DFT results

| compound | space group | system | theory | remark | result |
|---|---|---|---|---|---|
| HgSnSe | P3m1 | - | TASK | - | electron effective mass 0.25 m₀ |
| Sc2BiSbS4 | C2 | - | vdW-DF-C09 | - | heat of formation -1.43 eV atom⁻¹ |
| La3Cu2Al3 | P21/m | nickel at the copper position, 1 of 8 replaced | HSE06 | - | substitutional energy -0.15 eV |
| SnTeS4 | Pmn21 | nanosheet, 2-layer | rVV10 | - | cleavage energy Ecl 0.37 J m-2 |
| HgTl2SnI4 | C2/m | (010) surface, 7.0 Å film | PBEsol | - | E_surf 0.20 J m-2 |
| Ba2Ca2SbBiS | I4mm | nitrogen at the sulfur position, 1 of 5 replaced | r2SCAN | doubtful | substitutional energy 2.35 eV |
| Sn4Si4C3Ge5 | P1 | - | LDA | - | mean density of states in a window of roughly ±0.4 eV centred on EF 0.102 states/eV per atom |
| TaRuGe | P-6m2 | - | r2SCAN | - | volume per atom 15.3 Å³/atom |